Compound  Symmetry  System  Theory  Surface energy [J/m²]
PaSO  F-43m, No. 216  (110) slab, 10.5 Å film  MACE-MPA-0 (machine-learned potential)  -1.02
NiPdSi  P-62m, No. 189  (10-10) slab, 10.7 Å film  DFT (PBE)  1.70